crystal	space group	system	theory	remark	result
(-201)-oriented freestanding β-Ga2O3 (C2/m) film 6 cation layers thick	-	indexing cell 12.2 × 3.0 × 5.8 Å, surface cell 2×1, HF coverage per face: 4 per 45 Å²	one-shot HSE06 on r2SCAN+rVV10 orbitals and geometries	not checked against measurements	surface energy per unit area (mean of both faces, relative to the crystal and free HF at 0 K) -0.8 J/m²; energy relative to the bulk β (C2/m) phase and free HF at 0 K -188.4 meV per cation; total-energy change on adsorption per HF added to the pristine slab (negative if stabilizing) -1.227 eV
InGaZnO4	No. 10	Hf_In–Va_In pair, Ga and Zn ordered in rows, charge -1, spin 1/2, on the In site with 6 O at a mean 2.19 Å and the In site with 6 O at a mean 2.19 Å, about C1 symmetry, nucleus: Hf with 6 O at 1.96 to 2.25 Å, part of the defect, 5.24 Å from the atom with the most spin	PBEsol on HSE06 geometries	-	integrated spin magnetization in the atom's Voronoi volume 0.000 electrons
BPSG with an atomic ratio B:P:Si = 3:2:14 (modeled as Si28B6P4O75)	-	one NH3 molecule, TS, one cell's bottleneck, 5 Si/1 B/1 P/7 O ring, center 2.14 Å from nearest pristine-glass atom, min. contact 2.12 Å (H–O)	r2SCAN+rVV10	the glass is a bond-switching model; a lower path may be missing	molecular Bader charge 0.05 e; length of the molecule's longest bond 1.021 Å; maximum displacement d_max of any glass atom 0.63 Å; deformation energy of the glass 0.74 eV
clean RuAl(110) surface	-	In atom (bonded to 3 C, and to Al and 2 Ru of the surface) of intact adsorbed InMe3, at a coverage of 1.00/nm²	r2SCAN ΔSCF on r2SCAN+rVV10 geometries	its lab check passed, but had no case like this; its calibration, in a metal, may not carry over; at best metastable, as a reacted form is lower	In 3d5/2 core-level binding energy relative to EF (calibrated against one experimental peak) 443.60 eV
polycrystalline fluorite NiSi2 interconnect line with a 1 nm nonconducting liner	-	trench twice as deep as wide, 295 K, diffuse walls, no grain boundaries	r2SCAN + a Boltzmann-Landauer line model	not checked against measurements; some of the line model's inputs missed their lab checks	linear resistance (R per unit length) of the line in a 12 nm wide trench 945 Ω/μm
surface step CH3C(CH)OH(ads) → CH3C(C)OH(ads) + H(ads) on CsCl-structured RuSi(110) with mixed Ru/Si termination	-	-	rev-vdW-DF2	-	breaking C-H bond distance at the TS 1.55 Å; transition-state imaginary-mode wavenumber with immobile slab atoms, sign dropped 739 cm^-1; net charge on the adsorbate at the saddle point (Bader partitioning) -0.87 e; zero-point vibrational energy correction to the forward reaction barrier -0.09 eV
aqueous Zr(OH)3-OZr(OH)3 + H2PO4⁻ reaction (Zr–O cleavage, ZrO2 cluster model)	-	pathway with the entering group first bound to the metal, at 1 M etchant with 3 more explicit waters	LC-ωPBE-D3(BJ)/SMD//B3LYP-D4	this method missed its lab check; the change with temperature is unreliable; the metal has fewer neighbors than in many solids, so may react far more easily than its film; the metal may hold too few waters; ωB97M-V's barriers on metals are below measured ones; forms with a further bridge, which can be much lower, were left out	log10 of the pseudo-first-order Eyring rate constant per bond in s⁻¹ at 80 °C and 1 mol/L etchant 5.0; log10 of the pseudo-first-order Eyring rate constant per bond in s⁻¹ at 160 °C and 1 mol/L etchant 6.3
single Cu adatom at an A-type step on Cu(111) with 50% Sb in the edge row, at every other site	-	-	RPBE	the same calculation in r2SCAN+rVV10 missed its lab check on metal adatoms; the adatom is metastable, as it's lower once it enters or rearranges the surface; the added element's arrangement is assumed	adatom binding energy at the foot of the step, relative to the free atom (negative if bound) -2.651 eV
first intermediate in the aqueous cleavage of the Si-O bond of Si(CH2NH2)(OH)2-OSiH3 (a cluster model of a low-k film or a silane's monolayer) by HF with H3O⁺	-	3 further explicit waters, etchant at 1 mol/L, its parts already together, associative path; at this point: adduct	ωB97M-V/SMD//B3LYP-D4	-	Wiberg bond index of the Si–O bond to the leaving group 0.70; intrinsic atomic orbital (IAO) charge on the Si center 1.82 e; intrinsic atomic orbital (IAO) charge of the departing oxygen -1.02 e; Si-F WBO (newly formed bond) 0.45
ZrO2:Mg,W (3.12 and 3.12 cat%, respectively) in the monoclinic P21/c phase	-	stress-free, Zr30MgWO64 SQS supercell, one configuration	r2SCAN+rVV10	-	effective coordination number of O 3.4; d_mean(O), bond length 2.132 Å
Ca5Ag3	I4/mcm	r2SCAN structure	HSE06 + Boltzmann transport with a constant mean free path	the same calculation in r2SCAN missed its lab check	effective carrier density derived from the magnitude of the averaged Hall coefficient at 295 K 1.22 ×10²² cm⁻³; Hall mobility μH at 295 K per nanometer of mean free path 2.61 cm²/(V s)
amorphous In-Ga-Zn-O (In:Ga:Zn = 10:1:1)	-	In atom (bonded to 6 O at 2.08 to 2.36 Å), quenched, defect-free, sample ID 1	LAK on r2SCAN geometries	such values missed their lab check, which had only other elements; a learned potential made the glass	QCC C_Q for In-115 -235 MHz
isolated Mn⁰–Lu⁰ atom pair	-	lowest-energy electronic solution found, head-on encounter, energy as ECM	scalar-relativistic ωB97M-V	not checked against measurements	classical turning point at 1000 eV 0.625 Å; classical turning point at 3000 eV 0.4519 Å
O vacancy with added 2 H near the interface of orthorhombic Hf0.5Zr0.5O2(100) on amorphous SiO2	-	located 0.3 Å inside the orthorhombic Hf0.5Zr0.5O2 layer from interface 1	TASK	one site in one model; the passivant doesn't stay bonded at the defect; the same calculation in HSE06 missed its lab check	ε(+4/+2) − E_VBM (orthorhombic Hf0.5Zr0.5O2) 2.03 eV
Au self-diffusion along the Σ7 (321)[-111] symmetric tilt grain boundary in fcc Au	-	-	PBEsol	the same calculation in r2SCAN missed its lab check	Au vacancy migration energy along [-111] 0.26 eV; Au vacancy migration energy along [1-45] 0.44 eV; Au SIA migration energy along [-111] 0.42 eV
C2H6 adsorbed on Al-terminated γ-TiAl(110)	-	-	rev-vdW-DF2	-	zero-point energy change on adsorption (ΔZPE) 0.01 eV; Bader charge on the adsorbate (net) -0.05 e; work function shift on adsorption at 1 adsorbate per 1.37 nm² -0.04 eV; maximum harmonic vibrational wavenumber of the adsorbate 3007 cm^-1
aqueous oxidation of the Si-Si bond of SiH(SiH3)2-SiH3 (a cluster model of silicon) by H2O2 with F⁻	-	stepwise oxidation mechanism, with 3 additional explicit waters, etchant as a preformed complex at 1 M	r2SCAN-D4/SMD//B3LYP-D4	this method missed its lab check; in ωB97M-V/SMD it lies below a neighboring minimum, so is no barrier from that side	relative Gibbs free energy of TS1 (Si-O bond forming and 2 H transfers, 25 °C, separated reactants set to zero) 61.2 kJ mol⁻¹
Si(111) surface whose outermost atoms are each bonded to one terminal H	-	ordered monolayer of the alkyne C10H18 (Si-H* + R-C≡CH → Si-CH=CHR*, R = octyl)	BEEF-vdW on rev-vdW-DF2 geometries	this kind of calculation missed its lab check	coverage Γ of lowest E per molecule (tested at 3.13, 3.91 and 5.21) 3.91 molecules/nm²
sinoite (Si2N2O)	-	Al_Si center, total spin moment of 1 μB in the 0 charge state and 0 μB in the -1 charge state	HISS + one-dimensional multiphonon theory with HSE06 coupling	the carrier changes its orbital on the way; from an extrapolated curve; near or past the s-wave limit, so it only shows fast capture; such values missed their lab check badly, and real capture can be far faster	σp(T = 300 K) for direct multiphonon capture of a hole at a defect of charge -1 3.6e-12 cm²
the gas-phase abstraction Al(C2H5)3 + CH3 → Al(C2H4)(C2H5)2 + CH4	-	-	ωB97X-D3(BJ)	-	ΔS_rxn at 298 K and 1 bar -14.2 J/(mol K); ZPE contribution to the enthalpy of reaction 7.9 kJ mol⁻¹
gaseous MnI(CO)	-	name: carbonyliodomanganese	ωB97M-V//ωB97X-D3(BJ)	not checked against measurements; spin-contaminated; not a one-electron transition, so may not be a spectrum's first strong band; probably a little low, as the bonds to iodine come out too short	electron affinity (vertical) 1.25 eV
perovskite-phase SrTiO3 with Zr occupying 1 of the Ti sites in 4 formula units	-	(111) film at 0% biaxial strain, space group P1, pseudocubic axes a ≤ b ≤ c, single domain at 0 K and fixed strain	LDA	the same calculation in r2SCAN+rVV10 missed its lab check; for one orientation of the dopants; seems to include a switch that may be irreversible; the cell is polar, so this may be a frozen ferroelectric's response; omits the quantum motion that keeps real SrTiO3 non-polar	out-of-plane εr between E = −1 and +1 MV/cm 145; induced OOP polarization at 1 MV/cm (dielectrically stiffer sense) 7.49 μC/cm2; volumetric energy storage density (ESD) at 1 MV/cm across the film thickness in the stiffer bias polarity 3.42 J/cm³
an O vacancy in amorphous In-Ga-Zn oxide (In:Ga:Zn = 2:1:3)	-	mean over O sites bonded to 2 In + 2 Zn	r²SCAN	a learned potential made the glass; not checked against measurements	site energy relative to the O-site mean in charge state +2 -0.01 eV
Zn(C2H5)2F(a) → Zn(C2H5)F(a) + C2H5(a) on the tungsten (110) surface	-	-	rev-vdW-DF2	this method missed its lab check; an adsorbate has partly split	activation barrier relative to the adsorbed reactant 0.07 eV